Simulation summary

| Formula | Symmetry | Functional | Formation energy [eV per atom] |
|---|---|---|---|
| Al$_{7}$N$_{2}$P$_{4}$As | #160 | r²SCAN+rVV10 | -0.7 |
| Mg$_{2}$BeZnS$_{4}$ | #160 | PET-OMat-S (machine-learned potential) | -1.1 |